[r2SCAN meta-GGA] CdZnS2 (space group P-4m2), (001) surface: specific surface energy = 0.66 J m-2
[r2SCAN+rVV10] (110)-oriented monoclinic MgHg₂Te₃ surface (space group Cc, no. 9): specific surface energy = 0.39 J m-2